Calculated properties

Compound & System & Theory & I 5p share of the extra electron's orbital in the rearranged anion [%] & Root-mean-square radius of the extra electron's orbital in the rearranged anion [Å] \\
\hline
gaseous SeI4 & name: selenium tetraiodide & ωB97M-V//ωB97X-D3(BJ) & 97 & 2.3 \\